DFT results

Formula & Space group & Theory & Theoretical bandgap energy [eV] & measured \\
\hline
ordered Mg₀.₄Zn₀.₆S & Imm2 & PBEsol+U & 2.91 & - \\
zinc silicate phase III & - & DD-RSH-CAM & 7.09 & Zn2SiO4 (willemite, R-3): band gap 5.4 eV \\